Simulation summary

B2GP-PLYP-D3(BJ)//ωB97X-D3(BJ) gives the gas-phase ion-pair formation e⁻ + Al(SiMe3)Cl → Al(SiMe3)⁺ + Cl⁻ + e⁻ (remark: not checked against measurements) a thermodynamic threshold (T = 0 K) of 6.96 eV.
PBE0-D3(BJ)//ωB97X-D3(BJ) predicts that the gas-phase dissociative ionization e⁻ + InMe2(SiMe3) → InMe2⁺ + SiMe3 + 2 e⁻ (remark: not checked against measurements) has a thermodynamic threshold (T = 0 K) of 8.36 eV.
r2SCAN-D4//ωB97X-D3(BJ) predicts that formation of the NH3⁺ fragment ion via e⁻ + Ni(NH3) → Ni + NH3⁺ + 2e⁻ in the gas phase (remark: not checked against measurements; a ground state's spin is unsure; an electronic state is unsure) has a thermodynamic threshold (T = 0 K) of 10.62 eV.
ωB97M-V//ωB97X-D3(BJ) gives the gas-phase dissociative electron attachment e⁻ + In(OiPr)3 → In(OiPr)2 + OiPr⁻ (remark: not checked against measurements) a thermodynamic threshold (T = 0 K) of 1.40 eV.
B2GP-PLYP-D3(BJ)//ωB97X-D3(BJ) gives the gas-phase dissociative electron attachment e⁻ + Ni(EtCp)H → NiH⁻ + EtCp (remark: not checked against measurements; a ground state's spin is unsure) a thermodynamic threshold (T = 0 K) of 2.71 eV.
CCSD(T)//ωB97X-D3(BJ) predicts that the gas-phase reaction e + AsF2Br → AsF2 + Br⁺ + 2e (remark: not checked against measurements) has a thermodynamic threshold (T = 0 K) of 14.50 eV.
PBE0-D3(BJ)//ωB97X-D3(BJ) gives the gas-phase dissociative electron attachment e⁻ + Ta(NEtMe)3 → Ta(NEtMe)2⁻ + NEtMe (remark: not checked against measurements; a ground state's spin is unsure) a thermodynamic threshold (T = 0 K) of 3.44 eV.
CCSD(T)//ωB97X-D3(BJ) gives the electron-induced heterolytic cleavage CHFI2 → CHI2⁺ + F⁻ in the gas phase (remark: not checked against measurements) a thermodynamic threshold (T = 0 K) of 8.78 eV.
B2GP-PLYP-D3(BJ)//ωB97X-D3(BJ) gives the gas-phase DEA reaction OsOF2 + e⁻ → OsOF⁻ + F (remark: not checked against measurements) a thermodynamic threshold (T = 0 K) of 2.02 eV.
ωB97M-V//ωB97X-D3(BJ) predicts that the gas-phase reaction e + WOI → WO + I⁺ + 2e (remark: not checked against measurements; includes a large, rough spin-orbit shift; a ground state's spin is unsure) has a thermodynamic threshold (T = 0 K) of 13.26 eV.
r2SCAN-D4//ωB97X-D3(BJ) predicts that the gas-phase DEA reaction PbCl2 + e⁻ → PbCl⁻ + Cl (remark: not checked against measurements) has a thermodynamic threshold (T = 0 K) of 2.14 eV.
B2GP-PLYP-D3(BJ)//ωB97X-D3(BJ) predicts that the CF3CHCF3⁺ (isomerized) + OH + 2e⁻ channel in electron-impact ionization of gas-phase (CF3)2CHOH (parent molecule: hexafluoroisopropanol) (remark: this method's mean absolute error is over its lab check's limit) has a thermodynamic threshold (T = 0 K) of 13.34 eV.